Simulation summary

Calculations on the YGa$_{2}$(10$\bar{1}$1)/perovskite CaSnO$_{3}$(001) interface with r2SCAN+rVV10 yield a shortest nearest-neighbor distance across the interface of 1.93 angstrom and a dipole potential step across the interface of 0.611 eV.